When the reaction O-SiMe2(NMe2)* + MeOH → O-SiMe2(OMe)* + HNMe2 (co-reactant's ligand exchange; following O-H* + SiMe2(NMe2)2 → O-SiMe2(NMe2)* + HNMe2; the grafted Si is bonded to one O of the surface) on hydroxylated (101) surface of α-cristobalite SiO₂, 4.9 OH nm⁻², all single silanols (1.63 nm² slab cell) is calculated with ωB97M-V//r2SCAN+rVV10 (remark: r2SCAN+rVV10 missed its lab check on barriers; a higher saddle may lie on the way; the by-product is still bonded), the reverse barrier (from the adsorbed products) is 0.19 eV.
We ran r2SCAN+rVV10 on the reaction AsH3(g) → AsH2* + H* (dissociative adsorption) at two neighbouring rebonded atoms at a step's foot (bare Si and bare Si) on clean stepped Si(001)-2×1 with rebonded SB steps (4.73 nm² slab cell) (remark: this method missed its lab check on barriers; a structure isn't fully relaxed; the steps were kept buckled, though a level form with spins is lower in some methods) and found that its reverse barrier is 2.33 eV.
We ran r2SCAN+rVV10 on a regular Al-O bond near the interface of Al2O3 on cation-terminated In0.5Ga0.5As(001) (1.3 Å into the amorphous Al2O3 from interface 1, the upper cation-terminated (001) face of In0.5Ga0.5As against Al2O3, total charge 0, reaction: among the atoms of Al-O + H2, a step that breaks Ga-O, O-Al, O-Al and H-H and forms Ga-H, In-O and O-H) (remark: one path at one site in one model; a more direct path may be much lower; not checked against measurements) and found that its reverse barrier is 0.92 eV.
When a Si dangling bond (backed by three O) near the interface of SiO2 on Si(001) (model 4) (3.3 Å into the amorphous SiO2 from interface 1, total charge 0, reaction: Si• + H2 → Si-H + H) is calculated with RPBE (remark: one path at one site in one model; the products have a lower arrangement; the same calculation in HSE06 missed its lab check), the reverse barrier is 0.18 eV and the reaction energy (final less initial state) is 0.44 eV.
We ran rev-vdW-DF2//r2SCAN+rVV10 on the etch step (*Ge)2GeCl2 + HCl(g) → (*Ge)GeCl3 + *GeH (HCl breaking the Ge-Ge back bond; once the site has reacted with 1 HCl) on Ge(111) with one Cl on each top Ge atom (lateral cell area of 1.25 nm²) (remark: r2SCAN+rVV10 missed its lab check on barriers; a barrierless path may exist; a higher saddle may lie on the way; includes the strain of a crowded layer; other bonds change too; the product isn't quite the equation's; the saddle covers only a later part of the step; the saddle covers only part of the step) and found that its reverse barrier is 0.93 eV.
When oxygen atom at a regular site near the amorphous SiO₂/amorphous InGaZnO₄ interface, structural model 2 (2.1 Å into the amorphous InGaZnO4 from interface 2, total charge +1, reaction: O-H → H on another O, sought towards the channel's middle) is calculated with r²SCAN (remark: one path at one site in one model; an end point may not be fully relaxed; not checked against measurements), the reverse barrier is 1.58 eV.
When a Si dangling bond (backed by three Si, a centre of the Pb family) near the interface of SiO₂ on Si₀.₇₅Ge₀.₂₅(110) coherently strained to Si (0.9 Å into the Si0.75Ge0.25 from interface 1, total charge 0, reaction: Si• + H2 → Si-H + H) is calculated with r²SCAN (remark: one path at one site in one model; the released atom ends up bonded, not free; the products have a lower arrangement; the same calculation in HSE06 missed its lab check), the reverse barrier is 0.66 eV.
We ran r2SCAN+rVV10 on the etch step (*N)2(*NH)Si(NH2) + HF(g) → (*N)2SiF(NH2)···*NH2 (HF adding across the Si-N back bond (to *NH), with a neighbouring group of the surface as the proton's relay) on NH₂/NH-terminated a-Si₃N₄ (4.3 NH₂ nm⁻², 4.3 NH nm⁻²) (at the Si that starts bonded to N at 1.71, N at 1.71, N at 1.81 and N at 1.85 Å, 1.16 nm² cell) (remark: this method missed its lab check on barriers; a higher saddle may lie on the way; its edge-sharing tetrahedra may be unusually reactive; one patch of a glass that a learned potential made; one site of one small amorphous model; other bonds change too; the saddle covers only a later part of the step; the saddle covers only part of the step; the surface is metastable, as it has a lower form) and found that its reverse barrier is 3.58 eV.